First-principles data

A (103) slab of GeIr<sub>3</sub> (I4/mcm, tetragonal) was studied in r2SCAN meta-GGA, where its surface energy γ equals 2.4 J m-2.

A (221) slab of cubic trivanadium silicide was studied in r2SCAN meta-GGA, where its surface energy γ equals 2.6 J m-2.

A (01-18) slab of AsInTeZn (R3m, rhombohedral) was studied in r²SCAN+rVV10, where its surface energy γ equals 0.6 J m-2.

A (113) slab of Al<sub>8</sub>Hf<sub>2</sub>Ni (P4/mmm, tetragonal) (non-spin-polarized) was studied in r2SCAN meta-GGA, where its surface energy γ equals 1.2 J m-2.

A (110) slab of ordered MgTe<sub>0.75</sub>Se<sub>0.25</sub> (Pmn2<sub>1</sub>, orthorhombic) was studied in r2SCAN meta-GGA, where its surface energy γ equals 0.4 J m-2.

A (110) slab of CaH<sub>8</sub>La<sub>3</sub> (Pm-3m, cubic) was studied in r2SCAN meta-GGA, where its surface energy γ equals 0.8 J m-2.

Within DFT (PBEsol), the (11-2) surface of TiV5 (C2/m) is found to have a surface energy γ of 2.5 J m-2.

A (331) slab of CoFe<sub>2</sub>Sn (F-43m, cubic) was studied in r2SCAN meta-GGA, where its surface energy γ equals 1.5 J m-2.

Within r2SCAN meta-GGA, a (0001) slab of CRhV<sub>2</sub> (P6<sub>3</sub>/mmc, hexagonal) is found to have a surface energy γ of 2.4 J m-2.

A (101) slab of CF-type monocalcium aluminate was studied in r2SCAN meta-GGA, where its surface energy γ equals 1.7 J m-2.

A (131) slab of B<sub>2</sub>RuV<sub>2</sub> (Cmmm, orthorhombic) was studied in r2SCAN meta-GGA, where its surface energy γ equals 3.4 J m-2.

Within r²SCAN+rVV10, a (010) slab of BiClO<sub>2</sub>Ra (Cmcm, orthorhombic) is found to have a surface energy γ of 0.4 J m-2.